Simulation summary

At the HSE06 level, B substituting for Si in Cs2CoSiO4 [Cmc21] (1 in 4) shows a calculated HOMO-LUMO energy gap ΔEHL of 1.625 eV, a total spin magnetic moment of the cell of 13 μB and a maximum site-projected spin moment of 2.974 μB.
According to DD-r2SCANH, Br substituting for Te in Mo2Se3Te [P-6m2] (1 in 6) has a calculated HOMO-LUMO energy gap ΔEHL of 0.000 eV and a maximum site-projected spin moment of 0.180 μB.
According to HISS, monoclinic FrCuCl3 [C2/c] has a calculated HOMO-LUMO energy gap ΔEHL of 3.498 eV and a maximum site-projected spin moment of 0.698 μB.
According to mBEEF, GeC [P2/m] has a calculated HOMO-LUMO energy gap ΔEHL of 0.103 eV.